When a slab model of the (001) surface of magnesium yttrium selenide (MgY2Se3) (film thickness ~9 Å, plane indexed on the ordered lattice, Lu replacing the outermost Y atoms) is calculated with LDA, the density of states within about 0.2 eV of the Fermi level is 0.587 states/eV per atom.

We ran r2SCAN+rVV10 on the (110) surface of TaMn4Al3 (P4/mmm) (4.2 Å film) and found that its largest spin moment on one atom is 3.939 μB.

When Ga3AlN3As (Pm) is calculated with PBEsol, the density of states within about 0.4 eV of the Fermi level is 0.056 states/eV per atom.

When a (10-10) slab of ruthenium zinc silicide (RuZn2Si) (P63/mmc, hexagonal) (3.4 Å thick) is calculated with r2SCAN+SOC, the work function is 3.95 eV.

When a two-dimensional crystal of vanadium manganese bromide (V2MnBr6) (C2/m, monoclinic) (thickness of 2 layers) is calculated with PBEsol+DMFT (remark: not the ground state), the largest lasting moment of a d shell in the paramagnet is 4.872 μB and the largest instantaneous moment of a d shell is 4.885 μB.

We ran HSE06 on the La-Sc-Ga compound LaScGa2 (Fm-3m, cubic) and found that its density of states within about 0.4 eV of the Fermi level is 0.389 states/eV per atom.

When a substitutional Sc impurity in bcc Au (1 out of 32) is calculated with r²SCAN (remark: doubtful), the substitution energy is -2.53 eV.

When a neutral Cr interstitial in cesium chromium selenide (CsCr5Se8) (C2/m, monoclinic) (28-atom supercell) is calculated with r²SCAN, the largest shift of a host atom is 0.525 Å.